DFT results

LAK on r²SCAN geometries predicts that a Ga atom (bonded to 4 O at 1.83 to 1.87 Å) (the lower in coupling of 2 such) in a-In–Ga–Zn–O with cation ratio In:Ga:Zn = 1:3:2 (defect-free, melt-quenched sample 5) (remark: such values missed their lab check; a learned potential made the glass) has a quadrupole coupling C_Q of ⁷¹Ga of 10.3 MHz.

r2SCAN gives a Ga atom (bonded to 4 O and 1 H; to 5 O without the defect; 2.16 Å from the defect) at an O vacancy holding one H (charge -1; as H on metal; the missing O was bonded to 1 In, 2 Ga and 1 Zn; nearest metals Ga at 1.9 Å, Ga at 2.2 Å, In at 2.3 Å, Ga at 2.9 Å and Zn at 3.0 Å) in low-density a-InGaZnO4 (ρ = 4.75 g/cm³) (remark: such values missed their lab check; a learned potential made the glass; metals trap two of the electrons, and in HSE06 such forms are almost never as stable as charge +1) a quadrupole coupling C_Q of ⁷¹Ga of -25.2 MHz and a field-gradient asymmetry η of 0.79.

LAK on r²SCAN geometries predicts that a Ga atom (bonded to 5 O; to 4 O without the defect; 2.32 Å from the defect) at interstitial H (charge +1; as a hydroxyl; nearest metals Ga at 2.3 Å, Ga at 2.3 Å, Ga at 2.8 Å, Ga at 2.8 Å and Ga at 3.2 Å) in amorphous form of Ga2O3 (remark: such values missed their lab check; a learned potential made the glass) has a quadrupole coupling C_Q of ⁷¹Ga of -22.4 MHz.

LAK on r²SCAN geometries gives a Ga atom (bonded to 4 O; to 5 O without the defect; 3.30 Å from the defect) at an O vacancy holding one H (charge +1; as H on metal; the missing O was bonded to 1 In, 1 Ga and 2 Zn; nearest metals Zn at 2.0 Å, Zn at 2.0 Å, Ga at 2.2 Å, In at 2.9 Å and Zn at 3.1 Å) in amorphous In-Ga-Zn oxide (In:Ga:Zn = 2:1:2) (remark: such values missed their lab check; a learned potential made the glass; includes a lasting rearrangement of the glass) a quadrupole coupling C_Q of ⁷¹Ga of 20.3 MHz.

LAK on r²SCAN geometries gives a Ga atom (bonded to 4 O; 3.25 Å from the defect) at interstitial H (charge -1; as H on metal; nearest metals Ga at 1.8 Å, In at 2.0 Å, Ga at 2.8 Å, Ga at 3.0 Å and Ga at 3.2 Å) in a-In–Ga–Zn–O with cation ratio In:Ga:Zn = 2:3:1 (remark: such values missed their lab check; a learned potential made the glass; usually not the lowest form at this charge) a quadrupole coupling C_Q of ⁷¹Ga of -11.6 MHz.

r²SCAN with semicore states predicts that a Ga atom (bonded to 4 O at 1.82 to 1.88 Å) in amorphous In-Ga-Zn oxide (In:Ga:Zn = 1:3:6) (defect-free, quenched sample 1) (remark: such values missed their lab check; a learned potential made the glass) has a quadrupole coupling C_Q of ⁷¹Ga of -12.4 MHz.

LAK on r²SCAN geometries gives a Ga atom (bonded to 4 O; to 5 O without the defect; 2.39 Å from the defect) at an O vacancy holding one H (charge +1; as H on metal; the missing O was bonded to 3 Ga; nearest metals Ga at 1.8 Å, Ga at 2.2 Å, Ga at 2.4 Å, Ga at 3.3 Å and Ga at 3.5 Å) in a-GaZnO (Ga:Zn = 5:1) (remark: such values missed their lab check; a learned potential made the glass) a quadrupole coupling C_Q of ⁷¹Ga of 38.3 MHz.

LAK on r²SCAN geometries gives a Ga atom (bonded to 4 O; 3.63 Å from the defect) at an O vacancy (charge 0; the missing O was bonded to 1 In and 2 Ga; nearest metals Ga at 1.3 Å, Ga at 1.6 Å, In at 2.2 Å, In at 3.4 Å and Ga at 3.4 Å) in a-In–Ga–Zn–O with cation ratio In:Ga:Zn = 1:4:1 (remark: such values missed their lab check; a learned potential made the glass) a quadrupole coupling C_Q of ⁷¹Ga of 13.4 MHz.

LAK on r²SCAN geometries gives a Ga atom (bonded to 4 O; 2.40 Å from the defect) at interstitial H (charge +1; as a hydroxyl; nearest metals Ga at 2.4 Å, Zn at 2.7 Å, Zn at 2.8 Å, Zn at 2.9 Å and Ga at 3.0 Å) in a-In–Ga–Zn–O with cation ratio In:Ga:Zn = 3:1:1 (remark: such values missed their lab check; a learned potential made the glass) a quadrupole coupling C_Q of ⁷¹Ga of 19.2 MHz.

LAK on r²SCAN geometries predicts that a Ga atom (bonded to 4 O at 1.81 to 1.92 Å) in a-In–Ga–Zn–O with cation ratio In:Ga:Zn = 4:2:3 (defect-free, melt-quenched sample 5) (remark: such values missed their lab check; a learned potential made the glass) has a quadrupole coupling C_Q of ⁷¹Ga of -19.6 MHz.

LAK on r²SCAN geometries gives a Ga atom (bonded to 5 O; 3.56 Å from the defect) at an O vacancy holding two H (charge +2; as one H on metal and a hydroxyl; the missing O was bonded to 3 Ga; nearest metals Ga at 2.0 Å, Ga at 2.2 Å, Ga at 2.6 Å, Ga at 3.2 Å and Ga at 3.4 Å) in a-InGaO (In:Ga = 1:5) (remark: such values missed their lab check; a learned potential made the glass) a quadrupole coupling C_Q of ⁷¹Ga of 23.4 MHz.

LAK on r²SCAN geometries predicts that a Ga atom (bonded to 6 O; 3.79 Å from the defect) at interstitial H (charge +1; as a hydroxyl; nearest metals In at 2.6 Å, Ga at 2.6 Å, In at 2.8 Å, In at 3.1 Å and In at 3.1 Å) in a-In–Ga–Zn–O with cation ratio In:Ga:Zn = 3:2:1 (remark: such values missed their lab check; a learned potential made the glass; includes a lasting rearrangement of the glass) has a quadrupole coupling C_Q of ⁷¹Ga of -12.3 MHz.

HSE06 on r²SCAN geometries predicts that a Ga atom (bonded to 6 O; 3.69 Å from the defect) at interstitial H (charge +1; as a hydroxyl; nearest metals Ga at 2.5 Å, Ga at 2.6 Å, Ga at 2.6 Å, In at 2.8 Å and In at 2.9 Å) in a-InGaO (In:Ga = 2:1) (remark: such values missed their lab check; a learned potential made the glass) has a quadrupole coupling C_Q of ⁷¹Ga of 24.5 MHz.

r2SCAN gives a Ga atom (bonded to 4 O; to 5 O without the defect; 2.69 Å from the defect) at an O vacancy (charge +2; the missing O was bonded to 3 Ga; nearest metals Ga at 2.5 Å, Ga at 2.7 Å, Ga at 3.3 Å, Zn at 3.3 Å and Zn at 3.4 Å) in a-In–Ga–Zn–O with cation ratio In:Ga:Zn = 1:2:1 (remark: such values missed their lab check; a learned potential made the glass; includes a lasting rearrangement of the glass) a quadrupole coupling C_Q of ⁷¹Ga of -13.5 MHz and a field-gradient asymmetry η of 0.62.

r2SCAN predicts that a Ga atom (neighbours O at 1.82, 1.82 and 1.82 Å; H at 1.66 Å; nearest metal Zn at 3.10 Å; 1.66 Å from the defect) at an O vacancy holding two H (charge 0; as two H on metals; the missing O was bonded to 2 In and 1 Ga; nearest metals Ga at 1.8 Å, In at 2.1 Å, Zn at 3.0 Å, In at 3.2 Å and Zn at 3.4 Å) in a-In–Ga–Zn–O with cation ratio In:Ga:Zn = 5:1:6 (remark: such values missed their lab check; a learned potential made the glass; includes a lasting rearrangement of the glass; the sign means little, as η is near 1) has a quadrupole coupling C_Q of ⁷¹Ga of 13.9 MHz and a field-gradient asymmetry η of 0.92.

HSE06 on r²SCAN geometries gives a Ga atom (bonded to 4 O at 1.82 to 1.92 Å) in amorphous In-Ga-Zn oxide (In:Ga:Zn = 2:1:1) (defect-free, quenched sample 2) (remark: such values missed their lab check; a learned potential made the glass; the sign means little, as η is near 1) a quadrupole coupling C_Q of ⁷¹Ga of 20.3 MHz.

r2SCAN gives a Ga atom (bonded to 6 O; to 5 O without the defect; 3.65 Å from the defect) at interstitial H (charge -1; as H on metal; nearest metals Ga at 1.8 Å, In at 2.0 Å, In at 2.7 Å, In at 3.0 Å and Ga at 3.0 Å) in a-In–Ga–Zn–O with cation ratio In:Ga:Zn = 2:2:1 (remark: such values missed their lab check; a learned potential made the glass; usually not the lowest form at this charge) a quadrupole coupling C_Q of ⁷¹Ga of -17.8 MHz and a field-gradient asymmetry η of 0.24.

LAK on r²SCAN geometries gives a Ga atom (bonded to 4 O; 3.14 Å from the defect) at an O vacancy (charge +2; the missing O was bonded to 1 Ga and 2 Zn; nearest metals Zn at 1.9 Å, Zn at 2.1 Å, Ga at 2.6 Å, Ga at 3.1 Å and Zn at 3.2 Å) in a-In–Ga–Zn–O with cation ratio In:Ga:Zn = 1:1:2 (remark: such values missed their lab check; a learned potential made the glass) a quadrupole coupling C_Q of ⁷¹Ga of 16.1 MHz.

HSE06 on r²SCAN geometries predicts that a Ga atom (bonded to 5 O; 3.02 Å from the defect) at interstitial H (charge -1; as H on metal; nearest metals In at 1.8 Å, In at 1.9 Å, Ga at 2.8 Å, Ga at 3.0 Å and Ga at 3.7 Å) in a-InGaO (In:Ga = 3:1) (remark: such values missed their lab check; a learned potential made the glass; usually not the lowest form at this charge) has a quadrupole coupling C_Q of ⁷¹Ga of 11.3 MHz.

r²SCAN with semicore states predicts that a Ga atom (bonded to 4 O at 1.82 to 1.90 Å) in a-In–Ga–Zn–O with cation ratio In:Ga:Zn = 1:1:4 (defect-free, melt-quenched sample 1) (remark: such values missed their lab check; a learned potential made the glass) has a quadrupole coupling C_Q of ⁷¹Ga of 8.2 MHz.

r2SCAN gives a Ga atom (bonded to 5 O at 1.88 to 2.13 Å) in a-InGaO (In:Ga = 1:1) (defect-free, melt-quenched sample 1) (remark: such values missed their lab check; a learned potential made the glass) a quadrupole coupling C_Q of ⁷¹Ga of 12.6 MHz and a field-gradient asymmetry η of 0.31.

r2SCAN predicts that a Ga atom (bonded to 5 O at 1.85 to 2.16 Å) in amorphous In-Ga oxide (In:Ga = 1:2) (defect-free, quenched sample 1) (remark: such values missed their lab check; a learned potential made the glass; the sign means little, as η is near 1) has a quadrupole coupling C_Q of ⁷¹Ga of -14.6 MHz and a field-gradient asymmetry η of 0.90.